Simulation summary

Ti$_{3}$S$_{4}$ (P$\bar{3}$m1) was studied in r2SCAN+rVV10, where its bulk modulus equals 59 GPa.
ordered Mg$_{0.5}$Cd$_{0.5}$As$_{2}$ (P2$_{1}$/c) was studied in G₀W₀@r2SCAN (with r2SCAN's spin-orbit coupling added), where its calculated least direct gap by G0W0 with spin-orbit coupling equals 0.88 eV and its calculated excess of the least direct gap over the band gap by G0W0 with spin-orbit coupling equals 0.00 eV.
Sr$_{2}$Al$_{9}$ (R$\bar{3}$c) was studied in DFT (r2SCAN), where its net magnetic moment equals 0.0 μB per atom.
MgTiPt2Sb2 (I-42d) was studied in r2SCAN+rVV10, where its volume equals 20 Å³ per atom.
K$_{4}$Ce$_{3}$O$_{7}$(O$_{2}$) (Cm) was studied in DFT (r2SCAN), where its volume equals 17 Å³ per atom.
Al2CrTe4 (P-3m1) was studied in r2SCAN+U+rVV10, where its volume equals 30 Å³ per atom.
Within DFT (r2SCAN), Sr2Al2C2O (R-3m) is found to have a bulk modulus of 113 GPa.
GaSi$_{3}$C$_{3}$N (Amm2) was studied in G0W0 with spin-orbit coupling, where its calculated band gap equals 2.6 eV.